Calculated properties

compound; system; method; highest harmonic wavenumber [cm-1]
[MoO2(OH)(H2O)3]+ in water; singlet with a distorted octahedral ligand arrangement; B3LYP-D4/C-PCM with no outer waters; 3816
aqueous [PdCl(OH)(H2O)2]; square planar, singlet; B3LYP-D4/C-PCM with no outer waters; 3796
[Pd(C3H4N2)(OH)(H2O)2]+ in water; "square planar, singlet, ligand bound by 1 ring N, protonated at ring N; ligand, in any protonation state: imidazole"; B3LYP-D4/C-PCM with no outer waters; 3797
[MoOF3(HF)(H2O)] (solvent: water); distorted octahedral geometry, doublet spin state; B3LYP-D4/C-PCM with no outer waters; 3858
[WO2Cl(OH)(H2O)2] (solvent: water); singlet with a distorted octahedral ligand arrangement; B3LYP-D4/C-PCM with no outer waters; 3815
aqueous [Ti(OH)2(H2O)4]⁺; octahedral, doublet; B3LYP-D4/C-PCM with no outer waters; 3841
aqueous C3H7NO2S; "singlet, protonated at amine N and thiol S; ligand, in any protonation state: L-cysteinate"; B3LYP-D4/C-PCM with no outer waters; 3489
aqueous-phase [MoF5(H2O)]−; octahedral, S = 1; B3LYP-D4/C-PCM with no outer waters; 3797